Calculated properties

An O atom (bonded to 4 Hf at 2.17 to 2.27 Å; 2.0 Å into the amorphous HfO2 from the interface) in a stack of amorphous HfO2/amorphous SiO2 heterostructure was studied in DFT-HSE06 (remark: one small model of the interface), where its intrinsic-atomic-orbital (IAO) charge of O (ground state) equals -0.81 e. An O atom (bonded to 2 Si at 1.63 Å with an angle of 151°; 6.0 Å from the defect's centre; 5.0 Å into the amorphous SiO2 from the interface) at interstitial H (charge +1; 4.7 Å into the amorphous SiO2 from the interface) in a stack of SiO2 on Si(001) under 1.5% biaxial tension was studied in DFT-HSE06 (remark: one small model of the interface), where its intrinsic-atomic-orbital (IAO) charge of O (ground state) equals -0.92 e.